* amorphous InGaZnO4 of low density (5.24 g/cm³), O atom (bonded to 2 In and 1 Ga; 3.10 Å from the defect) at an O vacancy (charge +2; the missing O was bonded to 1 In, 1 Ga and 1 Zn; nearest metals In at 2.2 Å, Zn at 2.2 Å, Ga at 2.8 Å, Zn at 3.1 Å and In at 3.5 Å): r2SCAN (remark: such values missed their lab check; a learned potential made the glass; includes a lasting rearrangement of the glass) ¹⁷O quadrupole coupling C_Q (eQV_zz/h) 5.30 MHz, η (EFG) 0.24